Simulation summary

formula & symmetry & case & method & direction-averaged surface stress (tensile positive) [N/m] \\
\hline
tetragonal YPdPtSi2 & P4/nmm & (112)-oriented surface, PtSi-terminated, with Y2Pd2Si2 beneath & DFT-r2SCAN & 1.8 \\